Simulation summary

formula  space group  functional  static dielectric constant κ
La<sub>6</sub>MgSn<sub>2</sub>S<sub>14</sub>  P3  r²SCAN  17.7
Ba<sub>3</sub>Sb<sub>2</sub>O<sub>6</sub>  P-1  r²SCAN  17.0